Calculations on the step along [0-11] (that of faces tilted towards (100)) on the (211) surface of W (Im-3m) (unreconstructed, one layer high) with r2SCAN+rVV10 on rescaled PBEsol geometries (remark: not checked against measurements; run without spin, though a magnetic state lies lower; fitted to a few narrow terraces) yield an A in the step energy per length β(w) = β<sub>0</sub> + A/w² (w = terrace width) of -493 meV Å.

With RPBE on rescaled PBEsol geometries, we obtain for the step edge parallel to [1-11] between (110) terraces of RuAl (No. 221) (unreconstructed, one layer high) (remark: not checked against measurements; not resolved from the numerical error) an A in the step energy per length β(w) = β<sub>0</sub> + A/w² (w = terrace width) of -77 meV Å.